First-principles data

Task: estimate the r2SCAN with HSE06's shift result for amorphous La/Hf-doped Al₂O₃ (13 cation % La and 5 cation % Hf) (remark: a learned potential made the glass).
Answer: refractive index at 633 nm 1.751

Task: estimate the r2SCAN+rVV10 result for amorphous Al-Si-Ti-O (cation ratio Al:Si:Ti = 74:13:13) (remark: a learned potential made the glass).
Answer: density 3.125 g/cm³, Young's modulus 131 GPa, mean coordination of the cations 4.61, mean bond length 1.807 Å and formation energy -3.18 eV/atom

Q: What does r2SCAN with HSE06's shift give for amorphous Al42Si35Hf23 oxynitride with 23% N (remark: a learned potential made the glass)?
A: The calculated Tauc gap is 4.62 eV and the refractive index at 633 nm is 1.827.

Task: estimate the r2SCAN with HSE06's shift result for amorphous Si-Al-O (cation ratio Si:Al = 68:32) (remark: a learned potential made the glass).
Answer: calculated Tauc gap 6.57 eV and refractive index at 633 nm 1.496

Task: estimate the r2SCAN with HSE06's shift result for amorphous Si₂₄.₇Al₁₁.₃B₄.₄O₃₂.₈N₂₆.₈ (remark: a learned potential made the glass).
Answer: calculated Tauc gap 5.08 eV and refractive index at 633 nm 1.761

Q: What does r2SCAN give for amorphous Zr58Hf42 oxynitride with 27% N (remark: a learned potential made the glass)?
A: The static dielectric constant is 24.1.

Task: estimate the r2SCAN with HSE06's shift result for amorphous Zn-Ga-Sn-O (cation ratio Zn:Ga:Sn = 57:32:11) (remark: a learned potential made the glass).
Answer: refractive index at 633 nm 1.992

Q: What does r2SCAN give for amorphous indium-arsenic-sulfur (15 at.% In, 27 at.% As and 58 at.% S) (remark: a learned potential made the glass)?
A: The static dielectric constant is 13.1.

Q: What does r2SCAN with HSE06's shift give for amorphous Hf/Al-doped Ta₂O₅ (10 cation % Hf and 7 cation % Al) (remark: a learned potential made the glass)?
A: The calculated Tauc gap is 4.70 eV and the refractive index at 633 nm is 2.090.

Task: estimate the r2SCAN with HSE06's shift result for amorphous Zn-Ga-Sn-O (cation ratio Zn:Ga:Sn = 67:26:7) (remark: a learned potential made the glass).
Answer: refractive index at 633 nm 1.993

Q: What does r2SCAN with HSE06's shift give for amorphous Si₀.₄₅₈C₀.₁₅₃N₀.₃₈₉:H (28 at.% H, 2.465 g/cc) (remark: a learned potential made the glass; this method failed a lab check: refractive index)?
A: The refractive index at 633 nm is 2.116.

Q: What does r2SCAN with HSE06's shift give for amorphous germanium-selenium (47 at.% Ge and 53 at.% Se) (remark: a learned potential made the glass)?
A: The refractive index at 1550 nm is 3.341.

Task: estimate the r2SCAN with HSE06's shift result for amorphous antimony-tellurium-selenium (53 at.% Sb, 13 at.% Te and 34 at.% Se) (remark: a learned potential made the glass).
Answer: refractive index at 1550 nm 4.530

Task: estimate the r2SCAN with HSE06's shift result for amorphous Al61Hf17La14Nb8 oxide (remark: a learned potential made the glass).
Answer: calculated Tauc gap 4.85 eV and refractive index at 633 nm 1.876

Q: What does r2SCAN with HSE06's shift give for amorphous Zn31In24Sn23Ga22 oxide (remark: a learned potential made the glass)?
A: The refractive index at 633 nm is 2.056.

Q: What does r2SCAN with HSE06's shift give for amorphous Al86Hf14 oxide (remark: a learned potential made the glass)?
A: The calculated Tauc gap is 5.93 eV and the refractive index at 633 nm is 1.751.